Measurements on Al (Fm-3m) find a bulk modulus of 70 GPa (typical value).
Task: estimate the PBE+D3(BJ) result for fcc Al.
Answer: bulk modulus 88 GPa

Task: estimate the MACE-MPA-0 (machine-learned potential) result for InCuAgCo₃ in P3m1.
Answer: formation energy 0.4 eV per atom